Calculated properties

DD-PBE0 on HSE06 geometries run on 4H-silicon carbide, Mg–P complex (Mg_Si–P_Si), 4H polytype, charge +1, spin 1, on the quasi-cubic site of Si and the quasi-cubic site of Si, about C1 symmetry, nucleus: Si with 4 C at 1.85 to 1.88 Å, 1.85 Å from the atom with the most spin (remark: the isotropic part lacks core polarization) finished: isotropic ²⁹Si hyperfine coupling a = 14.2 MHz, axial ²⁹Si hyperfine coupling b (A∥ = a + 2b) = -0.49 MHz
HSE06 run on α-quartz SiO2 (P3221), Zr on Si's site next to interstitial K, charge 0, spin 1/2, about C1 symmetry, nucleus: Si with 4 O at 1.58 to 1.63 Å, 3.23 Å from the atom with the most spin (remark: this charge is never the stable one; the isotropic part lacks core polarization) finished: isotropic ²⁹Si hyperfine coupling a = -5.07 MHz, axial ²⁹Si hyperfine coupling b (A∥ = a + 2b) = -0.59 MHz
PBEsol on HSE06 geometries run on diamond cubic Si (Fd-3m), interstitial Cu, charge 0, spin 1/2, about Td symmetry, nucleus: Si with 4 Si at 2.36 Å, 7.09 Å from the atom with the most spin, mean of 4 alike (remark: probably depends on the cell's size; rough, as it's sensitive to the k-mesh; the isotropic part lacks core polarization) finished: isotropic ²⁹Si hyperfine coupling a = -6.19 MHz, axial ²⁹Si hyperfine coupling b (A∥ = a + 2b) = -0.06 MHz
r2SCAN on HSE06 geometries run on baddeleyite-type hafnia, Si–W complex (Si_Hf–W_Hf), charge +1, spin 1/2, about C1 symmetry, nucleus: Si with 4 O at 1.64 to 1.71 Å, part of the defect, 3.82 Å from the atom with the most spin (remark: the isotropic part lacks core polarization) finished: isotropic ²⁹Si hyperfine coupling a = -0.90 MHz, axial ²⁹Si hyperfine coupling b (A∥ = a + 2b) = -0.29 MHz